[r2SCAN-D4//ωB97X-D3(BJ)] the gas-phase dissociation MoO2Cl2(NHMe2) → MoO2Cl2 + HNMe2 (remark: not checked against measurements): ΔE_diss(0 K) = 0.91 eV
[r2SCAN+rVV10] phosphorus-doped oxide (PSG) with 1 P per 8 Si (Si32P4O74 cell), one CO molecule, lowest-energy interstitial site of one cell, centre 2.76 Å from the nearest pristine host atom, shortest contact with the host C···O 2.68 Å, static configuration (remark: the glass is a bond-switching model): harmonic wavenumber ν̃ of the highest-frequency guest mode in a rigid glass matrix = 2170 cm^-1, rigid-host harmonic frequency ω of guest mode 2 (in descending order of frequency) = 230 cm^-1, 3rd highest harmonic eigenfrequency of the guest with the glass immobilised = 150 cm^-1, harmonic vibrational frequency of the guest's 4th highest mode with the glass atoms frozen = 120 cm^-1, harmonic vibrational frequency of the guest's 5th highest mode with the glass atoms frozen = 100 cm^-1, harmonic vibrational frequency of the guest's 6th highest mode with the glass atoms frozen = 60 cm^-1
[B2GP-PLYP-D3(BJ)//ωB97X-D3(BJ)] gaseous IrBr⁻, quartet, anion of: iridium monobromide (remark: a ground state's spin is unsure): electronic energy of the doublet relative to the quartet = 0.21 eV
[BEEF-vdW on rev-vdW-DF2 geometries] clean Cu2O(111) surface, ordered monolayer of the alcohol C12H26O (R-OH → RO* + H*, R = dodecyl, H* on a surface anion), 1-molecule cell, 3.23 molecules/nm² (remark: this kind of calculation missed its lab check; such changes were mostly too negative; a non-stoichiometric surface may be more stable; protons moved, so the layer isn't quite the equation's product; includes a rearrangement of the surface): coating-induced vacuum level shift without band bending = -1.89 eV
[r2SCAN+rVV10] bare Ru(0001) surface, reaction HexSH → C6H13S* + H* (by C-H scission; HexSH = hexanethiol), 1.01 nm² of surface per supercell (remark: this method missed its lab check on barriers; a lower path may exist): activation barrier from the adsorbed state = 0.63 eV, transition-state energy relative to the separated reactants = -1.69 eV
[ωB97M-V//ωB97X-D3(BJ)] gaseous Zr(NH2)2(NMe2), name: diamido(dimethylamido)zirconium: cation relaxation energy (E_relaxed − E_neutral geometry) = -0.13 eV
[r2SCAN-D4//ωB97X-D3(BJ)] gaseous GaMe(OiPr), name: isopropoxo(methyl)gallium (remark: not checked against measurements): vertical ionisation energy (VIE) = 7.33 eV, adiabatic IE = 6.41 eV, vertical first electron affinity = 0.84 eV, EA (adiabatic) = 1.40 eV, anion vertical electron detachment energy (VEDE) = 1.67 eV
[HISS] Cl on O's site in amorphous In-Ga-Zn oxide (In:Ga:Zn = 4:2:3), Fermi level at the conduction band minimum, against ½Cl2 and ½O2 (remark: a learned potential made the glass; not checked against measurements; some of its traps are shallow in r2SCAN, and may ionise in a larger cell): σ(E_f) over sites, q = -1 = 0.61 eV